With HSE06, we obtain for a neutral La antisite on the Lu site (LaLu) in LaLuO$_3$ in R$\bar{3}$ (30-atom supercell) a calculated largest energy gap near the Fermi level of 5.410 eV and a calculated electronic gap between occupied and empty levels of 5.410 eV. Experimentally, undoped LaLuO3 (perovskite, Pnma) has an optical gap of 5.6 eV.
Calculations on a N-on-O substitution (NO) (site 2 of 2) in a sheet of IOSc (substitution level 1/8) with HSE06 yield a calculated largest energy gap near the Fermi level of 3.174 eV and a calculated electronic gap between occupied and empty levels of 0.000 eV.